Crystal, Symmetry, Functional, Calculated direct gap Eg^dir [eV]
Mg2SSe, Pna2_1, r²SCAN, 3.71